Computed values

Calculations on B4CY2 [Immm, no. 71] with r2SCAN, with independent particles yield a k (film, λ = 365 nm) of 1.69 and a film n at 365 nm of 2.36.
With r2SCAN, with independent particles, we obtain for Ba3Bi4Li4 [Immm, no. 71] a k (film, λ = 365 nm) of 2.65 and a film n at 365 nm of 3.14.
Calculations on Y6In2O [Fm-3m] with r2SCAN, with independent particles yield a k (film, λ = 365 nm) of 1.70 and a film n at 365 nm of 2.01.
Calculations on CuMn2O5 [C2/c, no. 15] with r2SCAN+U with the gap of HSE06, with independent particles yield a k (film, λ = 365 nm) of 0.75 and a film n at 365 nm of 3.07.
Calculations on Nd6S8Tm [Fm-3m, no. 225] with r2SCAN, with independent particles yield a k (film, λ = 365 nm) of 0.16 and a film n at 365 nm of 2.22.
Calculations on C5Ga4Nb2 [R-3m, no. 166] with r2SCAN, with independent particles yield a k (film, λ = 365 nm) of 1.59 and a film n at 365 nm of 2.95.
With r2SCAN+U with the gap of HSE06, with independent particles, we obtain for Cr2O8SbY [P21, no. 4] a k (film, λ = 365 nm) of 0.31 and a film n at 365 nm of 2.56.
Calculations on As3BaCu4 [P4/mmm, no. 123] with r2SCAN, with independent particles yield a k (film, λ = 365 nm) of 1.39 and a film n at 365 nm of 2.90.
With r2SCAN, with independent particles, we obtain for Al2Co3Fe [P4/mmm, no. 123] a k (film, λ = 365 nm) of 2.59 and a film n at 365 nm of 2.19.
With r2SCAN, with independent particles, we obtain for Cu a k (film, λ = 365 nm) of 2.31 and a film n at 365 nm of 1.41.
With r2SCAN, with independent particles, we obtain for In3O2Y9 [P-3m1, no. 164] a k (film, λ = 365 nm) of 1.89 and a film n at 365 nm of 1.87.
Calculations on 6H-Ba3Cr2MoO9 with r2SCAN with the gap of HSE06, with independent particles yield a k (film, λ = 365 nm) of 1.37 and a film n at 365 nm of 1.43.
Calculations on O7Sc2Si2 [P21/c, no. 14] with r2SCAN with the gap of HSE06, with independent particles yield a k (film, λ = 365 nm) of 0.00 and a film n at 365 nm of 1.82.
Calculations on O4SbTa [Pnna, no. 52] with r2SCAN with the gap of HSE06, with independent particles yield a k (film, λ = 365 nm) of 0.00 and a film n at 365 nm of 2.50.
With r2SCAN, with independent particles, we obtain for V5Mo [P-3m1] a k (film, λ = 365 nm) of 3.50 and a film n at 365 nm of 3.73.
With r2SCAN with the gap of HSE06, with independent particles, we obtain for Cl9K2Ta3 [C2/m, no. 12] a k (film, λ = 365 nm) of 0.82 and a film n at 365 nm of 2.49.
With r2SCAN+U with the gap of HSE06, with independent particles, we obtain for NiV2O6 [P-1] a k (film, λ = 365 nm) of 0.04 and a film n at 365 nm of 2.88.
Calculations on Ga5Ir2Sc5 [Immm, no. 71] with r2SCAN, with independent particles yield a k (film, λ = 365 nm) of 2.54 and a film n at 365 nm of 2.70.
Calculations on Al6Gd2RhSi4 [R-3m, no. 166] with r2SCAN, with independent particles yield a k (film, λ = 365 nm) of 2.65 and a film n at 365 nm of 2.71.
Calculations on CoFe7 [P4/mmm, no. 123] with r2SCAN, with independent particles yield a k (film, λ = 365 nm) of 2.85 and a film n at 365 nm of 2.97.
With r2SCAN, with independent particles, we obtain for As4Ba3Pt2Zn2 [P-3m1, no. 164] a k (film, λ = 365 nm) of 1.51 and a film n at 365 nm of 2.95.
Calculations on N4Sc3Ta [R-3m, no. 166] with r2SCAN, with independent particles yield a k (film, λ = 365 nm) of 0.82 and a film n at 365 nm of 2.36.
Calculations on Ga5Mo2 [P4/mbm, no. 127] with r2SCAN, with independent particles yield a k (film, λ = 365 nm) of 2.62 and a film n at 365 nm of 3.14.
Calculations on GeOsSc [P-62m, no. 189] with r2SCAN, with independent particles yield a k (film, λ = 365 nm) of 3.01 and a film n at 365 nm of 3.67.